Within hybrid DFT (HSE06), wurtzite-derived BeSiN₂ (biaxially strained by -1% in the (010) plane) is found to have a theoretical E_g^dir of 6.704 eV, a directionally averaged hole effective mass (harmonic mean) of 0.722 m₀, a strain energy E_s of 3.104 meV atom⁻¹ and a ⟨σ_∥⟩ (tension positive) of -5.873 GPa.
Within rVV10, n-butane (C₄H₁₀) (under 2 GPa) is found to have a theoretical band gap E_g of 7.2 eV.
Within RPA@r2SCAN, monoclinic As₂TeSeBr₂ [No. 6] (Pm-type order, 62% pairs of dissimilar atoms) (remark: doubtful: it includes the strain energy of another functional's geometry) is found to have an energy measured from that of the Pm ordering with an unlike-pair fraction of 46% of 116.7 meV atom⁻¹.
tetragonal FePt₂Ni [No. 123] (biaxially strained by +0.75% in the (001) plane) was studied in HISS, where its average DOS within approximately ±0.2 eV of the Fermi level equals 0.201 states/eV per atom, its spin polarization ratio near the Fermi energy equals -31.09 % and its largest atomic spin magnetic moment equals 3.762 Bohr magnetons.